DFT results

r2SCAN+rVV10 gives a vacuum-separated Hf0.5Zr0.5O2 (010) slab containing 8 cation planes and constructed from the antipolar orthorhombic structure (space group Pbca) (hkl relative to a 10.0 Å × 5.2 Å × 5.1 Å cell, alternating Hf and Zr cation planes, unpassivated) (remark: not checked against measurements) an ECN of cation layer 1 from the higher-vacuum-level face of 5.1, an ECN of cation layer 2 from the higher-vacuum-level face of 6.7, an ECN of cation layer 3 from the higher-vacuum-level face of 6.9, an ECN of cation layer 4 from the higher-vacuum-level face of 6.8, an ECN of cation layer 5 from the higher-vacuum-level face of 6.9 and an ECN of cation layer 6 from the higher-vacuum-level face of 6.8.
PBEsol + a Boltzmann size-effect model gives FeB-type titanium monosilicide (no grain boundaries, completely diffuse surface scattering, orientation average) (remark: not checked against measurements; its bulk resistivity comes from a calculation that missed its lab check) a resistivity at 295 K for a film thickness of 5 nm of 46.2 μΩ cm, a resistivity at 295 K for a film thickness of 10 nm of 33.4 μΩ cm, a resistivity at 295 K for a film thickness of 20 nm of 26.3 μΩ cm and a resistivity at 295 K for a film thickness of 50 nm of 21.9 μΩ cm.
r2SCAN+rVV10 gives polar orthorhombic (Pca21) HfO2 with Gd on 6.25% of the cation sites and compensating vacancies on 1.56% of the O sites ((111) film at +3% biaxial strain, one quasi-random Hf30Gd2O63 cell, single domain, axis 1 the long one and 3 along the polarization as counted from fluorite) (remark: not checked against measurements) a piezoelectric tensor component e31 of -3.97 C/m², a piezoelectric tensor component e32 of -2.58 C/m², a piezoelectric tensor component e15 of -0.63 C/m² and a piezoelectric tensor component e24 of 0.62 C/m².
a mean-field microkinetic model on rev-vdW-DF2 (worse than guessing on published processes) gives thermal-mode ALD of CoSi2, step 1 Co(CH2CHCH2)(CO)3, step 2 SiH3CH3, on the Si-terminated CoSi2(111) growth surface (doses: 10 Pa for 2 s then 100 Pa for 10 s, with 5 s purges) (remark: this model missed its lab check; growth from the precursor alone may be false; the model has no sink for the precursor's carbon, so any that stays limits growth; no growth of CoSi2, with solid C favoured; that may be false, as this functional puts deposition too far uphill) a net Co growth per cycle at 100 °C of 0.00 atoms/nm², a net Si growth per cycle at 100 °C of 0.00 atoms/nm², a net Co growth per cycle at 200 °C of 0.093 atoms/nm² and a net Si growth per cycle at 200 °C of 0.046 atoms/nm².
r2SCAN meta-GGA gives a Zn atom (bonded to 4 O; 3.88 Å from the defect) at an O vacancy holding two H (charge +2; as one H on metal and a hydroxyl; the missing O was bonded to 1 Ga and 3 Zn; nearest metals Ga at 1.7 Å, Zn at 2.1 Å, Zn at 2.2 Å, Zn at 2.7 Å and Ga at 3.0 Å) in amorphous indium gallium zinc oxide with an atomic ratio of In:Ga:Zn = 1:3:2 (remark: such values missed their lab check; a learned potential made the glass; includes a lasting rearrangement of the glass) a ⁶⁷Zn NQCC (C_Q) of -27.0 MHz and an electric-field-gradient (EFG) asymmetry η of 0.58.
r2SCAN+rVV10 gives the reaction O-H* + SiMe3(NEt2) → O-SiMe3* + HNEt2 (first ligand exchange) on hydroxylated α-Al2O3(0001) surface (15.3 bridging OH nm⁻²) (1.37 nm² supercell) (remark: this method missed its lab check on barriers) an activation energy with respect to the adsorbed reactant of 2.14 eV, a saddle-point energy relative to the separated reactants of 1.34 eV, a barrier for the back reaction of the adsorbed products of 2.38 eV and an overall barrier height, largest energy difference between any state and a later, higher one, counting desorption of 2.14 eV.
r2SCAN meta-GGA gives an O atom (bonded to 2 In, 1 Ga and 1 Zn; 2.95 Å from the defect) at interstitial H (charge -1; as a hydroxyl; nearest metals Zn at 2.2 Å, In at 2.4 Å, In at 2.6 Å, In at 2.7 Å and Ga at 3.0 Å) in amorphous indium gallium zinc oxide with an atomic ratio of In:Ga:Zn = 3:1:2 (remark: such values missed their lab check; a learned potential made the glass; metals trap two of the electrons, and in HSE06 such forms are almost never as stable as charge +1) a ¹⁷O quadrupolar coupling constant C_Q of 3.32 MHz and an electric-field-gradient (EFG) asymmetry η of 0.78.
rev-vdW-DF2//r2SCAN+rVV10 gives tetrakis(dimethylamido)zirconium adsorbed on amorphous SiO2 surface bearing 4.1 OH groups per nm² (surface cell area 1.45 nm²) (remark: not checked against measurements; one patch of a glass that a learned potential made; the slab has a lower form) a molecular E_ads, negative for exothermic adsorption of -1.27 eV.